Computed values

We ran r²SCAN+U on a (100)-oriented surface of Cr1 Cs1 O7 P2 in P21/c, No. 14 (outermost layer O, subsurface O) and found that its perpendicular relaxation of the outermost oxygen atoms away from the slab's central plane is -0.27 Å.